Calculated properties

We ran r2SCAN+rVV10 on an individual H atom on an uncovered GaN(10-10) substrate (remark: not checked against measurements) and found that its adsorption energy relative to the free atom (negative = bound) is -2.999 eV. We ran HSE06 on r2SCAN geometries on an O atom (bonded to 3 In; 3.56 Å from the defect) at an O vacancy holding one H (charge +1; as H on metal; the missing O was bonded to 2 In and 1 Ga; nearest metals Ga at 2.0 Å, In at 2.4 Å, In at 2.7 Å, In at 3.1 Å and In at 3.3 Å) in amorphous In-Ga-Zn oxide (In:Ga:Zn = 10:1:1) (remark: such values missed their lab check; a learned potential made the glass) and found that its electric quadrupole coupling constant C_Q of the O-17 nucleus is 4.87 MHz. When a free-standing (111) film of 5 cation layers cut from monoclinic (P21/c) ZrO2 (with 4 × (O replaced by NH) on each face per 49 Å² cell) is calculated with LDA on r2SCAN+rVV10 geometries (remark: not checked against measurements), the surface energy (mean of both faces, relative to the crystal and free NH3 and H2O at 0 K) is 2.87 J/m², the ΔE vs. bulk m-phase (P21/c) and free NH3 and H2O at 0 K is 886.1 meV per cation and the ΔE_rxn of the bare slab with NH3, evolving H2O, per O exchanged for NH (negative if exothermic) is 1.044 eV. We ran detailed balance with unit sticking on rev-vdW-DF2 on Ir(EtCp)(cod) adsorbed on Ir(211) (cod: 1,5-cyclooctadiene) (remark: this method missed its lab check on binding energies) and found that its log₁₀ of the desorption rate coefficient in s⁻¹ at 200 °C is -26.5, its log₁₀ of the desorption rate coefficient in s⁻¹ at 300 °C is -18.3 and its log₁₀ of the desorption rate coefficient in s⁻¹ at 400 °C is -12.5. When the reaction HN(CH3)2* → CH3NHCH2* + H* on Ru(10-11) is calculated with harmonic transition-state theory on rev-vdW-DF2 (remark: this method missed its lab check on barriers), the log10 of the forward rate coefficient in s⁻¹ at 200 °C is 8.0, the log10 of the forward rate coefficient in s⁻¹ at 300 °C is 8.8, the log10 of the forward rate coefficient in s⁻¹ at 400 °C is 9.3, the log10 of the reverse rate coefficient in s⁻¹ per surface site at 300 °C, for unit coverages of the reacting species is 4.1 and the common logarithm of the reaction probability per molecule striking the surface from the gas at 300 °C is 0.0. We ran LDA on r2SCAN+rVV10 geometries on an unsupported (010) nanosheet comprising 6 cationic layers of m-Hf0.5Zr0.5O2 (P21/c) (alternating Hf/Zr planes, (1×2) surface cell, no adsorbates) (remark: not checked against measurements) and found that its surface energy (mean of both faces) is 1.65 J/m², its total energy relative to the bulk m-phase (P21/c) is 455.2 meV per cation and its absolute vacuum-level difference between the two surfaces is 0.02 eV. When the Fe interstitial in 4H-SiC (μ_tot(q = -1) = 1 μB, μ_tot(q = -2) = 0 μB) is calculated with r²SCAN (remark: such barriers missed their lab check, and real ones can be far lower), the classical electron-capture energy barrier from the crossing of the configuration-coordinate curves, initial charge -1 is 0.00 eV and the Marcus electron-capture barrier, q = -1 is 0.00 eV. When the reaction CoH* → Co* + H* on Al/Co-terminated CoAl(110) is calculated with rev-vdW-DF2 (remark: this method missed its lab check), the forward barrier Ea,fwd, referenced to the adsorbed reactant is 0.03 eV. We ran PBEsol on layered hexagonal (held flat) Ga0.75Sc0.25N with Y on 16.7% of the cation sites (stress-free, one quasi-random Ga28Sc12Y8N48 cell) (remark: not checked against measurements) and found that its relative energy (wurtzite phase = 0) is 142.9 meV per formula unit. We ran transition-state theory on optB88-vdW//r2SCAN+rVV10 (no better than guessing on published processes) on the initial uptake of WCl5 after the inhibitor (dimethylamino)trimethylsilane (100 Pa; a full layer wherever it stays) on bare TiN(100) versus amorphous SiO2 with 4.1 OH per nm² (precursor at 10 Pa) (remark: r2SCAN+rVV10 missed its lab check on sticking probabilities; first steps on ideal surfaces, not a film's selectivity; one patch of a glass that a learned potential made; the slab has a lower form; this approach missed its lab check on selectivity) and found that its lg of the uptake rate on TiN(100) relative to that on SiO2, at 250 °C is 16.3. We ran HSE06 on r2SCAN+rVV10 geometries on a free-standing (001) film of 6 cation layers cut from polar orthorhombic (Pca21) HfO2 (polar axis c, with 1 × (F⁻ added on the positive face and H⁺ added on the negative face) per 26 Å² cell) (remark: this method missed its lab check; sensitive to the arrangement of H; the k-mesh can miss a band edge) and found that its bulk-referenced ionization potential of the positively polarized surface is 7.52 eV and its ionisation energy I from bulk Ev at the surface with negative bound charge is 7.54 eV. We ran r2SCAN+rVV10 on an N dangling bond (backed by three Ga) near the interface of Al2O3 on GaN(0001) (1.1 Å into the GaN from interface 2, the N face, (000-1), of GaN against Al2O3, total charge 0, reaction: among the atoms of N• + H2, a step that breaks N-H and forms N-H) (remark: one path at one site in one model; a more direct path may be much lower; not checked against measurements) and found that its energy at the top of the minimum-energy path relative to the unreacted neutral dangling bond and isolated H2 is 0.68 eV. When a Ti–vacancy defect pair (Ti_Si–V_N) in beta-Si3N4 (charge -2, spin 1/2, on the N site with 3 Si at a mean 1.74 Å, about Cs symmetry, nucleus: Si with 4 N at 1.67 to 1.75 Å, 2.99 Å from the atom with the most spin, mean of 2 alike) is calculated with HSE06 (remark: the isotropic part lacks core polarization), the smallest-magnitude principal value of the ²⁹Si hyperfine tensor is -11.6 MHz, the ²⁹Si hyperfine parameter A2 (principal values ordered by magnitude) is -12.3 MHz and the ²⁹Si HF tensor principal value Aii (largest in magnitude) is -14.0 MHz. When the splitting of surface-bound SiCl into adsorbed chlorine and silicon atoms on Mo(321) is calculated with harmonic transition-state theory on r2SCAN+rVV10//rev-vdW-DF2 (remark: the same calculation in rev-vdW-DF2 missed its lab check on barriers; the saddle is mainly another motion than the bond's breaking), the log10 of the forward rate coefficient in s⁻¹ at 200 °C is 12.2, the log10 of the forward rate coefficient in s⁻¹ at 300 °C is 12.2, the log10 of the forward rate coefficient in s⁻¹ at 400 °C is 12.2 and the log10 of the reverse rate coefficient in s⁻¹ per surface site at 300 °C, for unit coverages of the reacting species is -0.7. We ran r2SCAN+rVV10 on rev-vdW-DF2 geometries on an ordered monolayer of the thiol C11H25NS (R-SH → RS* + ½ H2, R = 11-aminoundecyl) on pristine Cu(111) (Γ = 4.55 molecules nm⁻², 1/cell) (remark: this kind of calculation missed its lab check; without the metal adatoms that real thiolates bind; such changes were mostly too negative) and found that its work function shift ΔΦ on coating is -1.51 eV. We ran harmonic free energies on RPBE//rev-vdW-DF2 on an adlayer of atomic H on Mo/Si-terminated tetragonal MoSi2(110) (1.25 nm² cell) (remark: not checked against measurements; rough, and ignores reactions) and found that its θeq(200 °C, 10 Pa H2) is 0.0 per nm², its θeq(300 °C, 10 Pa H2) is 0.0 per nm² and its θeq(400 °C, 10 Pa H2) is 0.0 per nm².